Simulation summary

* Ga2CoRu (No. 123): LDA formation energy per atom -0.34 eV/atom
* Zr3Nb3SnSb (R3): r2SCAN (remark: doubtful: it includes the strain energy of another functional's geometry) formation energy per atom -0.31 eV/atom
* NiRuSi2 (No. 4): r2SCAN (remark: doubtful: it includes the strain energy of another functional's geometry) formation energy per atom -0.58 eV/atom
* NiCu2AgF7 (No. 2): PBE+U formation energy per atom -1.86 eV/atom
* NiCoGe4 (No. 129): WC (remark: doubtful: it includes the strain energy of another functional's geometry) formation energy per atom -0.22 eV/atom
* WAs (No. 109): LAK (remark: doubtful: it includes the strain energy of another functional's geometry) formation energy per atom 0.31 eV/atom
* MnW (No. 65): MACE-MPA-0 (machine-learned potential) formation energy per atom 0.10 eV/atom
* Nb2LiO5 (No. 65): MACE-MPA-0 (machine-learned potential) formation energy per atom -2.52 eV/atom
* CrFe2Sr5O10 (No. 42): PBE+U formation energy per atom -2.62 eV/atom
* Ga3InTeSe3 (No. 156): r2SCAN+rVV10 formation energy per atom -0.58 eV/atom
* Al3BiO6 (No. 8): r2SCAN+D4 (remark: doubtful: it includes the strain energy of another functional's geometry) formation energy per atom -2.66 eV/atom
* Ir2Mn3Cr3 (No. 187): LDA formation energy per atom -0.09 eV/atom
* TlSbI4 (No. 65): r2SCAN (remark: doubtful: it includes the strain energy of another functional's geometry) formation energy per atom -0.60 eV/atom
* HfHgCu2S4 (No. 121): PBEsol formation energy per atom -0.64 eV/atom
* ZnCdSSe (No. 160): PET-OMat-S+D3(BJ) (machine-learned potential) formation energy per atom -0.68 eV/atom
* InBN2 (Pmmn): MACE-MPA-0 (machine-learned potential) formation energy per atom -0.06 eV/atom
* TiW2B6 (R-3m): SevenNet-l3i5 (machine-learned potential) formation energy per atom -0.48 eV/atom
* Ta3MnLi2O8 (No. 160): PBEsol formation energy per atom -2.36 eV/atom
* ordered ZnSe0.5Te0.5 (No. 156): LDA formation energy per atom -0.52 eV/atom
* PbSi3Ge4 (No. 156): PBEsol formation energy per atom 0.15 eV/atom
* ReMoW2S8 (No. 187): LDA (remark: doubtful: it includes the strain energy of another functional's geometry) formation energy per atom -0.94 eV/atom
* Ag3Ni4FeO8 (No. 12): PBE+U formation energy per atom -0.90 eV/atom
* Ta5Zr2NbSi4 (No. 35): MACE-MPA-0 (machine-learned potential) formation energy per atom -0.61 eV/atom
* Zr2CuScO6 (No. 121): RPBE (remark: doubtful: it includes the strain energy of another functional's geometry) formation energy per atom -2.49 eV/atom
* Ta2WCN2 (P-6m2): PBEsol formation energy per atom -0.77 eV/atom
* Ta2S5 (C2/m): RPBE formation energy per atom -0.74 eV/atom
* SnSi5 (Imm2): LDA formation energy per atom 0.07 eV/atom
* VSO5 (Pnma): PBE formation energy per atom -1.72 eV/atom; vs experimental value: VSO5 (phase not stated): formation enthalpy = -1309 kJ/mol (298 K)
* B2NAs (No. 187): r2SCAN+rVV10 formation energy per atom 0.63 eV/atom
* PbSi4C5 (No. 160): SCAN (remark: doubtful: it includes the strain energy of another functional's geometry) formation energy per atom 0.22 eV/atom
* BiInCo4 (No. 187): MACE-MPA-0 (machine-learned potential) formation energy per atom 0.39 eV/atom
* InLiO2 (No. 123), started as P4/mmm: LDA (remark: doubtful: it includes the strain energy of another functional's geometry) formation energy per atom -1.61 eV/atom